HSE06 on r2SCAN geometries predicts that a Ga atom (neighbours O at 1.85, 1.88, 1.90 and 1.92 Å; H at 1.91 Å; nearest metal Ga at 3.02 Å; 1.91 Å from the defect) at an O vacancy with one H 4.1 Å away (charge 0; as H on metal; the missing O was bonded to 1 In and 2 Ga; the metals nearest to the vacant site are In at 1.7 Å, Ga at 2.3 Å, Zn at 2.3 Å, Zn at 3.8 Å and Ga at 3.8 Å) in a-InGaZnO4 at a low density of 4.75 g/cm³ (remark: not checked against measurements; a learned potential made the glass; this method's Ga and In couplings were 30 to 70% too small in two measured radicals; the isotropic part lacks core polarization; this form is never the stable one in HSE06) has an isotropic ⁶⁹Ga hyperfine coupling of 57.0 MHz, a principal ⁶⁹Ga hyperfine value (smallest in size) of 53.5 MHz, a principal ⁶⁹Ga hyperfine value (middle in size) of 53.7 MHz and a principal ⁶⁹Ga hyperfine value (largest in size) of 63.8 MHz.